[r2SCAN+rVV10] InNbRuS5 (P1): volume = 19.8 Å³/atom
[r2SCAN] Pt2Al3Si (011) (Pmma): work function = 4.51 eV
[r2SCAN+rVV10] Ta(CN2)N (P-6m2): density = 5.84 g/cm³, cohesive energy = 6.56 eV/atom, states at Fermi level = 0.174 per eV per atom
[r2SCAN] beta-SrBr2 (111) (Fm-3m): surface energy = 0.18 J/m2
[r2SCAN+rVV10] Sc2SnTe5 (Cm): formation energy = -0.93 eV/atom
[r2SCAN] Sc3Ni5Cu7Cd3 (P3m1): magnetic moment = 0.00 μB/atom
[r2SCAN] CaC2-III (C2/m): shear modulus = 15 GPa, Young's modulus = 42 GPa
[r2SCAN] CuHfO3 (Cc): formation energy = -2.45 eV/atom
[r2SCAN+U] CuGeO3 (Pnma): largest altermagnetic splitting = 0.14 eV, mean altermagnetic splitting = 0.022 eV, lead of the best altermagnetic order over the best other = 1.4 meV per magnetic atom
[r2SCAN] TaIr12In3B2 (R3m): bulk modulus = 284 GPa
[r2SCAN] Nb2MoO6 (P42nm): density = 5.94 g/cm³, energy above competing phases = 45 meV/atom, cohesive energy = 6.50 eV/atom
[HSE06] Th3IrO4H5 (P4/mbm): calculated band gap = 0.82 eV
[PBEsol] HfNbO4 (I41md): magnetic moment = 0.17 μB/atom
[r2SCAN] SrNi4Si (Pnma): formation energy = -0.25 eV/atom
[HSE06] Ni4Co3V9B18N18Cl32 (Cm): calculated band gap = 2.28 eV
[r2SCAN] V5Ru2Pt3 (P21/m): volume = 13.9 Å³/atom
[r2SCAN] PaFe2 (Fd-3m): density = 12.20 g/cm³, energy above competing phases = 14 meV/atom, cohesive energy = 5.24 eV/atom, states at Fermi level = 0.94 per eV per atom
[r2SCAN] Co3Ni4Pt (P-6m2): density = 11.10 g/cm³, energy above competing phases = 52 meV/atom, cohesive energy = 4.82 eV/atom, states at Fermi level = 0.90 per eV per atom
[r2SCAN] Ti3Mn (Fm-3m): formation energy = -0.06 eV/atom
[r2SCAN+rVV10] Bi4Te5 (C2/m): volume = 34.9 Å³/atom
[r2SCAN+U] Ti2O3 (I41/amd): formation energy = -2.97 eV/atom [experiment: Ti2O3 (R-3c): formation enthalpy = -1520 kJ/mol (298 K)]
[r2SCAN] Cu2AuGe (Pmma): density = 10.41 g/cm³, energy above competing phases = 37 meV/atom, cohesive energy = 3.77 eV/atom, states at Fermi level = 0.23 per eV per atom
[r2SCAN] ordered BeAs0.5P1.5 (Imm2): formation energy = -0.29 eV/atom
[r2SCAN+rVV10] MgMnFeS3 (Cc): formation energy = -1.05 eV/atom